First-principles data

HSE predicts that Rh2FeBa4O9 (P321) has a size of the largest magnetic moment inside any iron atomic sphere of 4.01 μB, a size of the largest magnetic moment inside any rhodium atomic sphere of 0.40 μB and a size of the largest magnetic moment inside any oxygen atomic sphere of 0.14 μB. HSE predicts that TiCoBi2O6 (P21/c) has a size of the largest magnetic moment inside any cobalt atomic sphere of 2.63 μB.